| compound | space group | case | functional | remark | result |
|---|---|---|---|---|---|
| monoclinic HfO₂ | - | pair made of fluorine replacing oxygen and a vacancy on the hafnium sublattice, charge -3, on the O site with 3 Hf at 2.04 to 2.14 Å, atom: Hf with 6 O at 2.05 to 2.23 Å and 1 F at 2.16 Å, 2.2 Å from the defect | r2SCAN ΔSCF | such values missed their lab check, which had only other elements; the frozen core may make Hf's shifts 10 to 20% too large | Hf 4f BE shift vs. pristine crystal -0.38 eV; initial-state contribution to the Hf 4f core-level shift relative to the perfect crystal -0.40 eV; final-state relaxation contribution to the Hf 4f BE shift from the perfect-lattice value 0.02 eV |
| a-HfO₂/a-SiO₂ stack | - | Hf atom (bonded to 6 O at 1.92 to 2.58 Å; 2.2 Å from the defect's centre; 4.7 Å into the amorphous HfO2 from the interface) at an O vacancy (charge +2; 5.5 Å into the amorphous HfO2 from the interface) in a stack | r2SCAN ΔSCF on HSE06 geometries | atoms' shifts narrowly missed their lab check; one small model of the interface; the frozen core made Hf's shifts 21% too large in test molecules | Hf 4f binding energy shift relative to the average inside the defect-free amorphous HfO₂ 0.22 eV |
| ordered Hf₀.₅Zr₀.₅O₂ | Pc, #7 | pair made of hydrogen in an interstitial position and hydrogen in an interstitial position, polar orthorhombic phase, Hf and Zr in alternate (001) planes, charge -2, atom: Hf with 1 H at 2.02 Å and 7 O at 2.06 to 2.26 Å, 2.0 Å from the defect | HSE06 ΔSCF on r2SCAN geometries | such values missed their lab check, which had only other elements; the frozen core may make Hf's shifts 10 to 20% too large | Hf 4f BE shift vs. pristine crystal -0.62 eV |
| amorphous HfO₂ capacitor with TiN(001) electrodes and 5.2 excess O atoms per nm² | - | Hf atom (bonded to 6 O at 2.06 to 2.33 Å and 1 N at 2.44 Å; 3.4 Å from the defect's centre; 3.4 Å into the amorphous HfO2 from the electrode's outer plane) at C on O's site (in the electrode's outer plane) in a stack | PBEsol ΔSCF on r2SCAN geometries | atoms' shifts narrowly missed their lab check; one small model of the interface; the stack has a lower, rebuilt form; includes a wider rearrangement of the stack; atoms move off their sites; the shift's zero is unsure by a few tenths of an eV; the frozen core made Hf's shifts 21% too large in test molecules | Hf 4f binding energy shift with respect to the average in defect-free amorphous HfO₂ at 3–5.5 Å from the metal 0.49 eV; initial-state Hf 4f binding-energy shift with respect to the mean peak position 3–5.5 Å from the metal in amorphous HfO₂ without the defect 0.75 eV; final-state contribution to the Hf 4f core-level shift relative to the average line 3 to 5.5 Å from the metal in defect-free amorphous HfO₂ -0.26 eV |